Computed values

| Crystal | System | Functional | Bond length In-N [Å] | Bond length In-C [Å] |
|---|---|---|---|---|
| gaseous (bis(trimethylsilyl)amido)diethylindium (InEt2(hmds)) | In atom (bonded to N and 2 C), molecule in vacuo | r2SCAN+rVV10 | 2.12 | 2.17 |